PBEsol+DMFT run on Rh3Co (Pm-3m), +1.5% uniaxial strain along [110] finished: calculated electronic band gap = 0.00 eV
HSE06 run on Ir7Ni5 (Pmm2), in the unit cell of Co7Ni5 finished: calculated electronic band gap = 0.00 eV
PBEsol run on Hg3Sn3S2Te4 (P4mm), on the lattice of Pb3Sn3S2Te4 finished: calculated electronic band gap = 0.00 eV
LDA (VWN) run on GeGaSbSe (P3m1) finished: calculated electronic band gap = 0.34 eV
r2SCAN run on AgCo4Ni (P-6m2) finished: calculated electronic band gap = 0.00 eV
SCAN run on Ag2HgSiS4 (Pmn21), -1.5% biaxial strain in the (001) plane finished: calculated electronic band gap = 0.88 eV
DD-RSH-CAM run on C26H12Se8 (P-1) finished: calculated electronic band gap = 2.77 eV
PBEsol+DMFT run on Fe7Ni (Fm-3m) (remark: not the ground state) finished: calculated electronic band gap = 0.00 eV
HISS run on Nb7Ru (Im-3m), uniaxial strain ∥ [001]: +3% finished: calculated electronic band gap = 0.00 eV
vdW-DF-C09 run on BiO3Ti (R-3c) finished: calculated electronic band gap = 0.00 eV
HSE06 run on C6GeSi5 (P-4m2) finished: calculated electronic band gap = 2.24 eV
r2SCAN run on Bi4Cd5Sr (P-3m1), uniaxial strain ∥ [11-20]: +0.5% finished: calculated electronic band gap = 0.00 eV